Computed values

Formula & Space group & Case & Theory & Remark & Result \\
\hline
Fd-3m calcium pyrotantalate (110) grown on F-43m cadmium sulfide (110) & - & - & r2SCAN+rVV10 & - & interfacial work of separation 0.430 J/m2; shortest interatomic distance across the interface 2.26 Å; interface dipole -0.292 eV \\
P4/nmm calcium hydride bromide (001) deposited on Fd-3m germanium(100) & - & - & r2SCAN+rVV10 with HSE06 band edges & - & E$_{v}$(CaHBr) - E$_{v}$(Ge) -2.25 eV; E$_{c}$(CaHBr) - E$_{c}$(Ge) 2.23 eV \\
ruthenium(0001) coating on rock salt-type zirconium nitride (001) & - & - & r2SCAN+rVV10 & - & interfacial work of separation 3.41 J/m2; W$_{ad}$ (capped at 2γ_metal) 3.41 J/m2; equilibrium contact angle 87.0 degrees; film–substrate separation 2.37 Å \\
Pm-3m LuPd(110) grown on Ama2 Sr$_{2}$SnS$_{4}$(100), coincidence cell 2 & - & - & r2SCAN+rVV10 & this method failed a lab check: work of separation & interfacial work of separation 1.78 J/m2 \\
F-43m gallium antimonide (110) with a P-6m2 molybdenum phosphide (10-11) overlayer & - & - & r2SCAN+rVV10 with HSE06 band edges & this method failed a lab check: a barrier's change between two metals on one substrate & Φ$_{Bn}$ 0.363 eV; Φ$_{Bp}$ 0.251 eV \\
amorphous Al2O3 on 4H-SiC & - & - & DFT-r2SCAN & a learned potential made the glass & gate dielectric density 2.84 g/cm³; ion-clamped dielectric constant of the insulator 2.61 \\
C2/m aluminum niobate (20-1) grown on Fm-3m calcium fluoride (110) & - & - & r2SCAN+rVV10 & - & interfacial work of separation 0.457 J/m2; shortest interatomic distance across the interface 2.18 Å; interface dipole 1.20 eV \\
Fm-3m silver(110) grown on Ia-3 magnesium phosphide (110), coincidence cell 2 & - & - & r2SCAN+rVV10 & this method failed a lab check: work of separation & interfacial work of separation 1.51 J/m2 \\
Cmm2 V$_{2}$MoO$_{8}$(010) grown on I4$_{1}$/amd titanium dioxide (101), coincidence cell 2 & - & - & r2SCAN+rVV10 & - & interfacial work of separation 0.911 J/m2; shortest interatomic distance across the interface 1.86 Å; interface dipole 0.975 eV \\
P-4m2 AlInAs2(100) [zincblende (110)] on I-42m Cu2CdGeSe4(001), fit 2 & - & - & r2SCAN+rVV10 & - & interfacial work of separation 0.468 J/m2; shortest interatomic distance across the interface 2.45 Å; interface dipole 0.351 eV \\
Fm-3m platinum(110) grown on P2$_{1}$/m tantalum triselenide (001), coincidence cell 2 & - & - & r2SCAN+rVV10 & - & interfacial work of separation 1.95 J/m2; shortest interatomic distance across the interface 2.33 Å; Φ(Pt) − Φ(TaSe$_{3}$) -0.146 eV \\
Pm-3m SmRh(110) grown on P2$_{1}$/c arsenic trisulfide (010) & - & - & r2SCAN+rVV10 & this method failed a lab check: work of separation & interfacial work of separation 2.13 J/m2 \\
R-3c gallium oxide (0001) with a Pm-3m LiTl(111) overlayer & - & - & r2SCAN+rVV10 with HSE06 band edges & this method failed a lab check: a barrier's change between two metals on one substrate & Φ$_{Bn}$ 1.51 eV; Φ$_{Bp}$ 3.13 eV \\
F-43m zinc selenide (110) deposited on P6$_{3}$/mmc silver aluminate (10-10) & - & - & r2SCAN+rVV10 with HSE06 band edges & - & E$_{v}$(ZnSe) - E$_{v}$(AgAlO$_{2}$) 0.879 eV; E$_{c}$(ZnSe) - E$_{c}$(AgAlO$_{2}$) 0.344 eV \\
Y$_{2}$Si & No. 139 & (1 0 1)-oriented surface & DFT-r2SCAN & - & workfunction 2.9 eV \\
Fm-3m magnesium sulfide (100) grown on F-43m zinc sulfide (110) & - & - & r2SCAN+rVV10 & - & interfacial work of separation 0.694 J/m2; shortest interatomic distance across the interface 2.49 Å; interface dipole -1.14 eV \\
Fm-3m tantalum carbide (100) grown on P6$_{3}$/mmc tungsten disulfide (0001) & - & - & r2SCAN+rVV10 & - & shortest interatomic distance across the interface 2.89 Å; interface dipole -0.620 eV \\
LaMnSi$_{2}$ & No. 63 & - & DFT-r2SCAN & - & energy liberated by reaction with solid Al 0.27 eV per Al atom; first-step aluminum uptake by weight of starting material 21.6 % \\
MoSeTe on Mo0.5W0.5Se2 & - & - & r2SCAN+rVV10 with HSE06 band edges & this method failed a lab check: barrier for holes & E$_{v}$(Mo$_{0.5}$W$_{0.5}$Se$_{2}$) - E$_{v}$(MoSeTe) -0.389 eV \\
Pm-3m PrCd(110) grown on Fd-3m NdPt$_{2}$(110) & - & - & r2SCAN+rVV10 & - & interfacial work of separation 2.91 J/m2; shortest interatomic distance across the interface 2.70 Å; Φ(PrCd) − Φ(NdPt$_{2}$) -0.132 eV \\
Sc$_{3}$MgIn$_{4}$ & No. 139 & - & DFT-r2SCAN & the crystal is unstable & energy liberated by reaction with solid Al 0.48 eV per Al atom \\
P-4m2 Si3Ge(210) [diamond structure (310)] on P4mm PbTiO3(100) & - & - & r2SCAN+rVV10 & - & interfacial work of separation 1.30 J/m2; shortest interatomic distance across the interface 1.69 Å; interface dipole 1.31 eV \\
Fm-3m VN(100) on P6/mmm LaZn5(10-10) & - & - & r2SCAN+rVV10 & - & interfacial work of separation 1.69 J/m2; shortest interatomic distance across the interface 2.49 Å; Φ(VN) − Φ(LaZn$_{5}$) 0.586 eV \\
I4/mmm zirconium dihydride (101) grown on Fm-3m copper(111), coincidence cell 2 & - & - & r2SCAN+rVV10 & - & interfacial work of separation 2.51 J/m2; shortest interatomic distance across the interface 1.81 Å; Φ(ZrH$_{2}$) − Φ(Cu) -1.17 eV \\